{"compound": "orthorhombic ordered Hf₀.₂₅Zr₀.₇₅Co", "space_group": "No. 47", "method": "GGA-PBEsol", "remark": "doubtful", "net magnetic moment [μB per atom]": 0.18}